DFT results

With hybrid DFT (HSE06), we obtain for the (110) surface of Sc8PdCu2 (space group C2/m) (13.4 Å film) a theoretical band gap of 0.00 eV.